Calculated properties

[HSE06+D3(BJ)//r2SCAN+rVV10] a single N adatom on bare MgO(100) (remark: not checked against measurements): energy of adsorption from the free atom (negative for stable adsorption) = -0.986 eV
[r2SCAN+rVV10] bare Pt(111), reaction C5H5* → C5H4* + H* (ligand's decomposition on a metal; following CpH → C5H5* + H), 1.07 nm² cell (remark: its electronic state is in doubt): d(C–H) at the TS (bond cleaved) = 1.64 Å, lower bound on the imaginary frequency of the transition state = 814 cm⁻¹
[CCSD(T)//ωB97X-D3(BJ)] gaseous Ni(CO), name: carbonylnickel: adiabatic EA = 0.70 eV
[HSE06 ΔSCF on r2SCAN+rVV10 geometries] clean m-HfO2(-111), C atom (bonded to 3 H and Si; one of 3 alike) of intact adsorbed SiMe3(OMe), 0.76 nm⁻² coverage (remark: its lab check passed, but had no case like this): C 1s BE (vs. E_vac of the adsorbate-free surface, one-point calibration to experiment) = 290.21 eV